Calculated properties

Cu3Ir (Pm-3m) / PET-OMat-S (machine-learned potential) / shear modulus (VRH average): 51.84 GPa / Young's modulus (Voigt–Reuss–Hill average): 141.9 GPa / highest Γ-point phonon frequency of the simulation cell: 231.5 cm⁻¹ / ΔH_mix from the Fm3̄m end members Ir and Cu: 113.3 meV per atom / ν_H: 0.369 / longitudinal wave velocity of the polycrystalline aggregate: 4.446 km s⁻¹
PtAgCu₂ (Pmm2) / EAM (force field) / shear modulus (VRH average): 35.06 GPa / Young's modulus (Voigt–Reuss–Hill average): 96.48 GPa / ν_H: 0.376 / longitudinal wave velocity of the polycrystalline aggregate: 3.677 km s⁻¹ / v_t (polycrystal): 1.640 km s⁻¹ / θ_D^el: 230.3 K
ReCoP (Pnma) / SevenNet-l3i5 (machine-learned potential) / shear modulus (VRH average): 67.24 GPa / Young's modulus (Voigt–Reuss–Hill average): 187.1 GPa
MgZnHf2O6 (R3) / DFT (PBE) / shear modulus (VRH average): 83.75 GPa / Young's modulus (Voigt–Reuss–Hill average): 214.5 GPa / highest Γ-point phonon frequency of the simulation cell: 741.4 cm⁻¹ / mixing enthalpy with respect to R3c ZnHfO₃ and R3c MgHfO₃: 0.256 meV per atom / ν_H: 0.281 / longitudinal wave velocity of the polycrystalline aggregate: 5.976 km s⁻¹
Mg₄SnSiO₈ (F4̄3m) / r2SCAN meta-GGA / shear modulus (VRH average): 88.78 GPa / Young's modulus (Voigt–Reuss–Hill average): 226.7 GPa / highest Γ-point phonon frequency of the simulation cell: 799.2 cm⁻¹ / mixing enthalpy with respect to Fd3̄m Mg₂SnO₄ and Fd3̄m Mg₂SiO₄: 32.72 meV per atom / ν_H: 0.277 / longitudinal wave velocity of the polycrystalline aggregate: 8.205 km s⁻¹
RuIrO4 (Cmmm) / SevenNet-0 (machine-learned potential) / shear modulus (VRH average): 58.63 GPa / Young's modulus (Voigt–Reuss–Hill average): 163.0 GPa / ν_H: 0.390 / longitudinal wave velocity of the polycrystalline aggregate: 5.986 km s⁻¹ / v_t (polycrystal): 2.542 km s⁻¹ / θ_D^el: 385.9 K
HfZr₅N₈ (R3̄m) / PET-MAD-S 1.6 (machine-learned potential) / shear modulus (VRH average): 98.28 GPa / Young's modulus (Voigt–Reuss–Hill average): 256.6 GPa / highest Γ-point phonon frequency of the simulation cell: 805.0 cm⁻¹ / mixing enthalpy with respect to Fd3̄m Hf₃N₄ and Fd3̄m Zr₃N₄: -3.773 meV per atom / ν_H: 0.305 / longitudinal wave velocity of the polycrystalline aggregate: 7.299 km s⁻¹
CsRbCd₂Br₆ (Fm3̄m) / AM05 / shear modulus (VRH average): 11.93 GPa / Young's modulus (Voigt–Reuss–Hill average): 30.86 GPa / highest Γ-point phonon frequency of the simulation cell: 173.4 cm⁻¹ / ν_H: 0.293 / longitudinal wave velocity of the polycrystalline aggregate: 3.016 km s⁻¹ / v_t (polycrystal): 1.631 km s⁻¹
SrCaHf2O4F4 (Pm) / SevenNet-l3i5 (machine-learned potential) / shear modulus (VRH average): 51.38 GPa / Young's modulus (Voigt–Reuss–Hill average): 135.1 GPa / highest Γ-point phonon frequency of the simulation cell: 666.7 cm⁻¹ / mixing enthalpy with respect to R3m CaHfO₂F₂ and R3m SrHfO₂F₂: 2.130 meV per atom / ν_H: 0.315 / longitudinal wave velocity of the polycrystalline aggregate: 5.350 km s⁻¹
CdZnSnO₄ (Imma) / SevenNet-l3i5 (machine-learned potential) / shear modulus (VRH average): 35.23 GPa / Young's modulus (Voigt–Reuss–Hill average): 97.09 GPa / highest Γ-point phonon frequency of the simulation cell: 619.5 cm⁻¹
Al₄HfZrO₁₀ (Amm2) / MACE-MPA-0 (machine-learned potential) / shear modulus (VRH average): 68.65 GPa / Young's modulus (Voigt–Reuss–Hill average): 180.1 GPa / highest Γ-point phonon frequency of the simulation cell: 821.2 cm⁻¹ / ν_H: 0.312 / longitudinal wave velocity of the polycrystalline aggregate: 7.165 km s⁻¹ / v_t (polycrystal): 3.745 km s⁻¹
RuNiGeSi (Pm) / SevenNet-l3i5 (machine-learned potential) / shear modulus (VRH average): 60.07 GPa / Young's modulus (Voigt–Reuss–Hill average): 162.1 GPa
Nb2AsP (Imm2) / PET-OMAD-S (machine-learned potential) / shear modulus (VRH average): 84.83 GPa / Young's modulus (Voigt–Reuss–Hill average): 217.6 GPa / ν_H: 0.282 / longitudinal wave velocity of the polycrystalline aggregate: 6.154 km s⁻¹ / v_t (polycrystal): 3.388 km s⁻¹ / θ_D^el: 442.6 K
Sr₃GaN₃ (P6₃/m) / PET-OMat-S (machine-learned potential) / shear modulus (VRH average): 37.63 GPa / Young's modulus (Voigt–Reuss–Hill average): 93.45 GPa / C11: 106.6 GPa / C12: 28.01 GPa / C13: 40.47 GPa / C33: 113.7 GPa
As3P (R-3m) / rev-vdW-DF2 / shear modulus (VRH average): 33.89 GPa / Young's modulus (Voigt–Reuss–Hill average): 82.86 GPa / C11: 132.7 GPa / C12: 43.14 GPa / C13: 32.31 GPa / C33: 43.04 GPa
In₃AlN₄ (Pm) / GFN1-xTB (tight binding) / shear modulus (VRH average): 31.98 GPa / Young's modulus (Voigt–Reuss–Hill average): 84.71 GPa / ν_H: 0.324 / Vickers hardness H_V from an empirical formula: 4.829 GPa / longitudinal wave velocity of the polycrystalline aggregate: 4.716 km s⁻¹ / v_t (polycrystal): 2.405 km s⁻¹
Cu₂HgZn (Pmmm) / PET-MAD-S 1.6 (machine-learned potential) / shear modulus (VRH average): 29.75 GPa / Young's modulus (Voigt–Reuss–Hill average): 81.58 GPa / ν_H: 0.371 / longitudinal wave velocity of the polycrystalline aggregate: 3.564 km s⁻¹ / v_t (polycrystal): 1.614 km s⁻¹ / θ_D^el: 223.3 K
MgCd₄O₅ (Cm) / SevenNet-0 (machine-learned potential) / shear modulus (VRH average): 22.93 GPa / Young's modulus (Voigt–Reuss–Hill average): 63.67 GPa / highest Γ-point phonon frequency of the simulation cell: 479.9 cm⁻¹ / ν_H: 0.388 / longitudinal wave velocity of the polycrystalline aggregate: 4.668 km s⁻¹ / v_t (polycrystal): 1.997 km s⁻¹
In₂TaVO₈ (Amm2) / PET-MAD-S 1.6 (machine-learned potential) / shear modulus (VRH average): 41.08 GPa / Young's modulus (Voigt–Reuss–Hill average): 105.5 GPa / highest Γ-point phonon frequency of the simulation cell: 933.0 cm⁻¹ / mixing enthalpy with respect to Cmcm InVO₄ and Cmcm InTaO₄: 9.391 meV per atom / ν_H: 0.284 / longitudinal wave velocity of the polycrystalline aggregate: 4.867 km s⁻¹
AlN (F-43m) / revPBE / shear modulus (VRH average): 116.7 GPa / Young's modulus (Voigt–Reuss–Hill average): 289.9 GPa / C11: 274.3 GPa / C12: 144.2 GPa / C44: 172.4 GPa / ν_H: 0.242; vs experiment: AlN (P63mc): shear modulus 130 GPa; AlN (hexagonal, P63mc): Poisson's ratio 0.25 (ceramic); AlN (wurtzite, P63mc): Young's modulus 300 GPa (ceramic)
Cd₂YBiO₄Br₂ (Pm) / MACE-MPA-0 (machine-learned potential) / shear modulus (VRH average): 14.89 GPa / Young's modulus (Voigt–Reuss–Hill average): 39.66 GPa / highest Γ-point phonon frequency of the simulation cell: 526.6 cm⁻¹ / ν_H: 0.332 / longitudinal wave velocity of the polycrystalline aggregate: 3.281 km s⁻¹ / v_t (polycrystal): 1.645 km s⁻¹
Sn₂Ge₄Te₃Se₃ (Cm) / SevenNet-l3i5 (machine-learned potential) / shear modulus (VRH average): 12.21 GPa / Young's modulus (Voigt–Reuss–Hill average): 32.33 GPa / highest Γ-point phonon frequency of the simulation cell: 177.1 cm⁻¹ / mixing enthalpy with respect to Cm SnGe₂Te₃ and Cm SnGe₂Se₃: 4.933 meV per atom / ν_H: 0.324 / longitudinal wave velocity of the polycrystalline aggregate: 2.876 km s⁻¹
ZnSiN2 (R3m) / DFT-LDA / shear modulus (VRH average): 93.68 GPa / Young's modulus (Voigt–Reuss–Hill average): 242.7 GPa / C11: 345.2 GPa / C12: 130.3 GPa
La₈Sn₅Pb (I4̄) / MACE-MPA-0 (machine-learned potential) / shear modulus (VRH average): 23.34 GPa / Young's modulus (Voigt–Reuss–Hill average): 57.80 GPa / highest Γ-point phonon frequency of the simulation cell: 109.6 cm⁻¹ / mixing enthalpy with respect to I4̄3d La₄Pb₃ and I4̄3d La₄Sn₃: 0.029 meV per atom / ν_H: 0.238 / longitudinal wave velocity of the polycrystalline aggregate: 3.178 km s⁻¹